{"formula": "Sc2SiSe", "sg": "R-3m", "xc": "BEEF-vdW", "remark": "doubtful: it includes the strain energy of another functional's geometry", "enthalpy of formation [eV/atom]": -1.15}
{"formula": "Sc₂LiAl₂", "sg": "No. 127", "xc": "PET-OMAD-S (machine-learned potential)", "enthalpy of formation [eV/atom]": -0.22}
{"formula": "Cd₄Te₃Se", "sg": "No. 8", "xc": "OFR2", "enthalpy of formation [eV/atom]": -0.51}
{"formula": "WO2Cl2", "sg": "Cc", "case": "sheet, 1 layer", "xc": "rVV10", "enthalpy of formation [eV/atom]": -1.76}
{"formula": "In₂Au₄BiSb", "sg": "No. 38", "xc": "DFT (r2SCAN)", "enthalpy of formation [eV/atom]": -0.11}
{"formula": "YScFe2CGe2", "sg": "Cm", "xc": "DFT (PBEsol)", "enthalpy of formation [eV/atom]": -0.67}
{"formula": "Sc₂ZrZn", "sg": "No. 123", "xc": "optB88-vdW", "remark": "doubtful: it includes the strain energy of another functional's geometry", "enthalpy of formation [eV/atom]": -0.22}
{"formula": "Ba₂SrWO₆", "sg": "No. 12", "xc": "DFT (PBEsol)", "enthalpy of formation [eV/atom]": -2.83}